Computed values

Task: estimate the r2SCAN on r2SCAN+rVV10 geometries result for a surface W atom (bonded to 10 W, and to C and Co of the adsorbate; level with the adsorbate-free surface's top heavy atom) beside reacted CoCp(CO)2 (split into C6H5CoO (on W) and CO (on W)) on clean (110) surface of tungsten (coverage 0.88 per nm²) (remark: other products may be lower).
Answer: ground-state Bader charge of W 0.31 e and Bader charge of W with the core hole (hole charge included) -0.30 e